Calculated properties

We ran DD-PBE0 on HSE06 geometries on Ni substituting for Si in zincblende GeSi in F$\bar{4}$3m (an ordered alloy, charge -1, spin 1/2, about Cs symmetry, nucleus: Si with 4 Ge at 2.40 to 2.43 Å, 3.96 Å from the atom with the most spin, mean of 2 alike) (remark: not the lowest state that a search found; not HSE06's ground state) and found that its Voronoi spin population of the atom is 0.001 electrons. When the O-Si pair (O$_{As}$–Si$_{As}$) in cubic AsGa (charge -1, spin 1/2, about C1 symmetry, nucleus: Si with 4 Ga at 2.37 to 2.42 Å, part of the defect, 4.53 Å from the atom with the most spin) is calculated with DD-PBE0 on HSE06 geometries (remark: this charge is never the stable one), the Voronoi spin population of the atom is 0.010 electrons. When C on Si's site next to interstitial K in alpha-quartz SiO2 in P3221 (charge 0, spin 1/2, about C1 symmetry, nucleus: Si with 4 O at 1.60 to 1.64 Å, 2.67 Å from the atom with the most spin) is calculated with r2SCAN on HSE06 geometries, the Voronoi spin population of the atom is 0.004 electrons. When Y on Hf's site next to interstitial H in HfSiO4 in I41/amd (charge +1, spin 1/2, about C1 symmetry, nucleus: Hf with 8 O at 2.05 to 2.30 Å, 2.18 Å from the atom with the most spin) is calculated with PBEsol on HSE06 geometries, the Voronoi spin population of the atom is -0.007 electrons. When the F-Hf pair (F$_{O}$–Hf$_{Y}$) in cubic O$_3$Y$_2$ (charge -2, spin 1, on the Y site with 6 O at a mean 2.28 Å, about C1 symmetry, nucleus: Hf with 5 O at 2.09 to 2.24 Å, part of the defect, 3.72 Å from the atom with the most spin) is calculated with DD-PBE0 on HSE06 geometries, the Voronoi spin population of the atom is 0.136 electrons. We ran r2SCAN on HSE06 geometries on the B-B pair (B$_{C}$–B$_{C}$) in 3C-CSi (3C polytype, charge +1, spin 1/2, about Cs symmetry, nucleus: C with 4 Si at 1.89 to 1.90 Å, 2.97 Å from the atom with the most spin) (remark: probably depends on the cell's size) and found that its Voronoi spin population of the atom is 0.098 electrons. We ran HSE06 hybrid DFT on the La-vacancy pair (La$_{Zr}$–V$_{O}$) in monoclinic O$_2$Zr in P2$_1$/c (charge 0, spin 1/2, on the O site with 3 Zr at a mean 2.09 Å, about C1 symmetry, nucleus: Zr with 6 O at 2.07 to 2.17 Å, 3.6 Å from the atom with the most spin) and found that its Voronoi spin population of the atom is 0.243 electrons, its site-projected net spin of s character (PAW sphere) is 0.022 electrons, its local p-channel spin population (PAW-sphere projection) is 0.007 electrons, its integrated d spin density inside the atomic PAW sphere is 0.086 electrons and its f-orbital spin population in the atom's PAW sphere is 0.001 electrons. When La substituting for Hf in monoclinic HfO$_2$ (charge +2, spin 3/2, about C1 symmetry, nucleus: Hf with 7 O at 2.05 to 2.18 Å, 7.86 Å from the atom with the most spin) is calculated with PBEsol on HSE06 geometries (remark: a lower, rearranged state exists), the Voronoi spin population of the atom is -0.014 electrons.